DFT results

Crystal & Symmetry & Method & Result \\
\hline
Gd$_2$ScGaO$_6$ & P2$_1$/c & HSE06 & calculated smallest direct gap 6.41 eV; theoretical density 7.37 g/cm3; energy relative to competing phases 28 meV per atom \\
ordered IrTe$_{0.5}$S$_{1.5}$ & Pnma & HSE06 & calculated smallest direct gap 1.42 eV \\